Simulation summary

- LaMn₄Sn₆ (#121): DFT (r2SCAN) number of electrons in occupied 5s states per Sn atom 1.5, occupied Sn 5s band center relative to the Fermi level -7.55 eV, number of electrons in occupied 5p states per Sn atom 2.8, occupied Sn 5p band center relative to the Fermi level -3.09 eV
- ZrCu₇Ga₅ (#44): DFT (r2SCAN) modulus of rigidity (G) 74.7 GPa, elastic modulus 190 GPa, transverse contraction ratio 0.27, D_calc 8.31 g/cm3, hydrostatic bulk modulus 137 GPa, Ranganathan–Ostoja-Starzewski anisotropy index 0.12
- ZrRuI₆ (#157): r²SCAN+rVV10 conduction-band effective mass 1.70 m0
- Zn2TeO5 (C2/c): DFT (r2SCAN) mean Bader atomic volume of zinc 9.2 Å^3, mean Bader atomic volume of tellurium 8.6 Å^3, mean Bader atomic volume of oxygen 12.5 Å^3
- LaSi₂P₆ (#36): r²SCAN + spin-orbit coupling valence-band spin splitting 2 meV, spin splitting of the conduction band 15 meV
- LiGaH₃ (#14): DFT (r2SCAN) energy separation ΔE to the next valence band 0.33 eV
- Zr4Ta3 (I4/mmm): DFT (r2SCAN) real part of the dielectric function at 633 nm -7.1, imaginary relative permittivity (2nk) at 633 nm 12
- In₂Ga₂Sn (#127): DFT (r2SCAN) plasma energy ħω_p 7.63 eV, RMS Fermi velocity 11.0 ×10⁵ m/s, ρ_0 × λ 9.81 ×10⁻¹⁶ Ω m², minimum plasma frequency 6.93 eV, maximum plasma energy ħω_p 7.95 eV, resistivity–mean free path product along the best axis 8.97 ×10⁻¹⁶ Ω m²
- K3AuS13 (P2/c): r²SCAN+rVV10 E_above_hull 0.0 meV per atom, cohesive energy 3.22 eV atom⁻¹, D_calc 2.84 g/cm3, formation energy per atom including spin-orbit coupling -0.479 eV atom⁻¹
- BaSr₂In₂O₆ (#139): DFT (r2SCAN) mean Bader effective charge Q_B of Ba 1.55 e, mean Bader effective charge Q_B of Sr 1.61 e, mean Bader effective charge Q_B of In 1.83 e, mean Bader effective charge Q_B of O -1.41 e
- ScMg₁₄Zr (#123): DFT (r2SCAN) hyperbolic window width 0.00 eV, interband ε_2 averaged over 800–2500 nm 58
- LaHPo (#187): DFT (r2SCAN) m_e* (DOS) 0.35 m0, conduction-band effective DOS at 300 K 5.1e+18 cm^-3, energy offset of the second conduction band from the first 1.08 eV, effective hole mass 1.0 m0, hole density-of-states effective mass 2.1 m0, effective density of states in the valence band at 300 K 7.5e+19 cm^-3